{"compound": "F at a subsurface interstitial site of the Al/Ir-terminated IrAl(110) surface", "system": "F adlayer at 5.9 at./nm² (3 at./cell), most weakly held atom buried at its energetically preferred site no more than 2.15 Å down, rest of the layer still on the surface", "method": "rev-vdW-DF2", "remark": "this method missed its lab check on pure metals; a whole plane shifted sideways, so it may depend on the slab's size", "energy relative to F on the surface [eV]": 4.90}
{"compound": "F at a subsurface interstitial site of the Al/Rh-terminated RhAl(110) surface", "system": "most favorable subsurface site in the 2.15–4.3 Å depth range for the most weakly adsorbed atom at a coverage of 10.6 F atoms per nm² (8 per supercell), the rest left on the surface", "method": "r2SCAN+rVV10 on rescaled rev-vdW-DF2 geometries", "remark": "the same calculation in rev-vdW-DF2 missed its lab check on pure metals; the layer reconstructs the surface, and other reconstructions may be lower; metastable, as a structure with a displaced host atom lies over 1 eV lower; reference state: metastable, as a structure with another adatom moved lies lower", "energy relative to F on the surface [eV]": 4.48}